DFT results

crystal	space group	system	functional	remark	result
luzonite Ga3AlAs4	P-43m	Li on Al's site, an ordered alloy	DFT-HSE06	not converged with the cell's size	ZPL position for electron capture by a center of charge -1 1.41 eV; relaxation energy E$_{rel}$ (electron capture, initial charge -1) 0.39 eV; average vibrational quantum for electron capture by a centre of charge -1 26 meV; lower bound to the Huang-Rhys S factor for electron capture at a centre in charge state -1 15.1; classical activation energy for non-radiative electron capture by a centre of charge -1 0.67 eV; emission maximum assuming radiative electron capture by a center of charge -1 1.02 eV
GeSe (amorphous)	-	one N2 molecule, guest stationary in the most stable position of one cell, its centre 2.87 Å from the nearest atom of the empty glass, nearest guest–host pair N–Ge at 3.07 Å	r²SCAN+rVV10	a learned potential made the glass	highest harmonic eigenfrequency of the guest with the glass immobilised 2430 cm^-1; 2nd highest harmonic eigenfrequency of the guest with the glass immobilised 200 cm^-1; 3rd highest harmonic vibrational wavenumber of the guest in the rigid glass 160 cm^-1; 4th largest harmonic wavenumber of the guest species with the host immobilized 140 cm^-1; 5th largest harmonic wavenumber of the guest species with the host immobilized 110 cm^-1; 6th largest harmonic wavenumber of the guest species with the host immobilized 100 cm^-1
TiN	Fm-3m	free-standing 1.06 nm thick (100) film, 5 atomic layers, with 5.6 H atoms/nm² adsorbed in an ordered layer on the top face, 300 K, current along [011]	RPBE on rescaled r²SCAN geometries	not checked against measurements	ballistic conductance per unit width G/W 15.4 G₀/nm; ballistic electrical conductance divided by cross-section area 1.12 ×10¹⁵ S/m²; specific ballistic conductance (G/A) divided by its bulk value 0.910; σ/σ$_{bulk}$ (same constant τ) 0.817; fraction of the adsorbate-free film's ballistic conductance along the same lattice direction 0.888
amorphous In-Ga-Zn-O (In:Ga:Zn = 3:2:1)	-	hydroxyl's H at interstitial H (charge +1)	DFT-r2SCAN	such values missed their lab check, which had only other elements; a learned potential made the glass; some sites include a lasting rearrangement of the glass	mean magnitude of the ²H quadrupolar coupling constant C_Q over 32 sites 0.233 MHz; smallest ²H NMR quadrupolar coupling magnitude C_Q in a set of 32 sites 0.137 MHz; ²H nuclear quadrupole coupling constant C_Q (absolute value, maximum over 32 sites) 0.290 MHz; 1σ dispersion in the magnitude of C_Q (e²qQ/h) for ²H over 32 sites 0.039 MHz; avg. absolute ²H QCC (C_Q, 3 sites, attached O bonded to 1 Ga + 1 Zn) 0.255 MHz; ⟨abs(C_Q)⟩ of ²H over 4 sites whose O is bonded to 2 In 0.234 MHz
bare β-Si3N4(10-10)	-	recoil ejection of N from the surface, T = 0 K, cell area A = 1.32 nm², outward recoil ⊥ surface, N bound to 3 substrate Si atoms, height −0.02 Å relative to the topmost atom	DFT-r2SCAN	not checked against measurements	unrelaxed binding energy of N (cost of removal as a neutral atom, all atoms fixed) 9.84 eV
CH$_{2}$NH(ads) → CH$_{2}$N(ads) + H(ads) on Al/Cu-terminated η2-CuAl(001) in the b < c < a axis setting	-	-	harmonic transition-state theory on r²SCAN+rVV10//rev-vdW-DF2	the same calculation in rev-vdW-DF2 missed its lab check on barriers	log10(k$_{1}$/s⁻¹), forward step, T = 200 °C -4.7; log10(k$_{1}$/s⁻¹), forward step, T = 300 °C -1.2; log10(k$_{1}$/s⁻¹), forward step, T = 400 °C 1.2; common logarithm of the rate constant of the back reaction in s⁻¹ per site, at 300 °C and unit coverages 2.2; base-10 logarithm of the reactive sticking coefficient at 300 °C -0.5
monoclinic Hf$_{0.5}$Zr$_{0.5}$O$_{2}$, space group P21/c, with La on 6.25% and Ta on 6.25% of cation sites	-	epitaxially strained to the (001) plane of the polar phase at +2% biaxial strain, in its own lowest-energy orientation, single Hf$_{14}$Zr$_{14}$La$_{2}$Ta$_{2}$O$_{64}$ SQS	DFT-PBEsol	not checked against measurements	shortest edge length of the pseudo-cubic unit cell 5.161 Å; second-longest pseudocubic lattice parameter 5.173 Å; longest edge of the pseudocubic cell 5.368 Å
otherwise H-covered Si(001)-2×1, with its top layer of Ge	-	band of the antisymmetric Si-H stretch of SiH2 bonded to two Ge (one mode per cell) at the reacting site before the step SiH2* → Si* + H2(g) (bridging the two atoms of one dimer (Ge and Ge)), A$_{cell}$ = 2.4 nm²	DFT-PBEsol	-	⟨d⟩ of the stretching bonds 1.499 Å